optB88-vdW//rev-vdW-DF2 gives HCOOH(ads) → HCOO(ads) + H(ads) on MeCp-covered Ru(0001) (1.9 MeCp/nm²) (supercell area of 1.59 nm²) (remark: the same calculation in rev-vdW-DF2 missed its lab check on clean surfaces' barriers) a forward activation barrier from the adsorbed reactant of 0.23 eV and a reverse activation energy relative to the separately adsorbed products of 1.60 eV.
optB88-vdW//rev-vdW-DF2 predicts that the reaction Ir(EtCp)(cod)* → Ir(cyclo[C(CHCH3)CHCHCHCH])(cod)* + H* on Ir(211) (cod: 1,5-cyclooctadiene) (remark: the same calculation in rev-vdW-DF2 missed its lab check; an adsorbate's ring lies on the surface, and has nearly left its metal) has a forward activation barrier from the adsorbed reactant of 0.81 eV.
RPBE//rev-vdW-DF2 gives the reaction Ni(CH2CHCH)* → Ni* + CH2CHCH* on Al-terminated NiAl(100) a forward activation barrier from the adsorbed reactant of 0.50 eV.
r2SCAN+rVV10//rev-vdW-DF2 gives the reaction Ru(CH3NC(CH3)NCH2)(Me-amd)(CO)2* → Ru(Me-amd)(CO)2* + CH3NC(CH3)NCH2* on Al/Ru-terminated RuAl(110) (Me-amd: N,N'-dimethylacetamidinate) (remark: the same calculation in rev-vdW-DF2 missed its lab check; the barrier may be far too high, as the path may not begin at the reactant's lowest pose; the slab's lower magnetic state isn't used) a forward activation barrier from the adsorbed reactant of 1.06 eV.
RPBE//rev-vdW-DF2 gives the reaction Rh(EtCp)(chd)* → Rh(EtCp)* + chd* on Rh(111) precovered with 7.6 O per nm² (1.57 nm² cell, chd: 1,3-cyclohexadiene) (remark: the layer rearranges into a lower form than its reference; includes a transfer of charge that depends on the cell, and is probably overstated; the layer has a lower arrangement that the search missed; counts from the reactant's rearranged layer; the top may be too high, as its layer is in a higher form than the reactant's; the search may have missed a lower arrangement of the layer; DFT didn't follow the whole path) a forward activation barrier from the adsorbed reactant of 1.62 eV.
rev-vdW-DF2 predicts that H loss from adsorbed SiHCl3 to give SiCl3* and H* on the Co/Si termination of CoSi(100) after preadsorption of 8.5 Cl atoms nm⁻² (supercell area of 1.17 nm²) (remark: this method missed its lab check on clean surfaces' barriers; the surface itself rearranges; the layer rearranges into a higher form than its reference, and a lower one may exist) has a forward activation barrier from the adsorbed reactant of 1.91 eV.
RPBE//rev-vdW-DF2 predicts that MeCp–O bond breaking, cyclo[C(CH3)(O)CHCHCHCH]* → (MeCp)* + O*, on Pt (111) has a forward activation barrier from the adsorbed reactant of 1.15 eV.
RPBE//rev-vdW-DF2 gives the reaction Ti(CH3CH(CH2)O)(CH3CH(CH3)O)3* → Ti(CH3CH(CH3)O)3* + CH3CH(CH2)O* on Si/Ti-terminated C54-TiSi2(131) (axes a < b < c) (remark: the saddle has no imaginary mode on a rigid slab) a forward activation barrier from the adsorbed reactant of 0.25 eV.